Calculated properties

PBEsol on HSE06 geometries run on ferroelectric orthorhombic HfO₂, silicon–silicon complex (Si_Hf–Si_Hf), charge -1, spin 1/2, about C1 symmetry, nucleus: O with 2 Si at 1.69 to 1.81 Å and 1 Hf at 2.53 Å, 1.69 Å from the atom with the most spin (remark: this charge is never the stable one; the electron may be partly the host's own; the sign means little, as η is near 1) finished: nuclear quadrupole coupling constant of ¹⁷O = -4.78 MHz